Calculated properties

wurtzite InP (space group P6₃mc) by PBE+D3(BJ) => lowest optical phonon at the zone centre (negative if imaginary) 50.59 cm⁻¹
BrCdI, isolated sheet by PBEsol (remark: without LO-TO splitting) => highest zone-center phonon frequency 163 cm-1
AlInP₂ (space group P-4m2), +1% (001) biaxial strain by PBEsol => energy relative to the unstrained cell 1.440 meV/atom, mean in-plane stress, positive in tension 1.016 GPa
Al3N2P (space group P3m1) by r²SCAN => formation energy -1.03 eV/atom